Task: estimate the WC result for LuBiAl2O6 (No. 123) (at p = 5 GPa).
Answer: calculated band gap Eg 2.81 eV

Q: What does SevenNet-0 (machine-learned potential) give for Mn3Ni3AsP2 (No. 174) (+2.4% (0001) biaxial strain)?
A: The volume is 12.2 Å3/atom.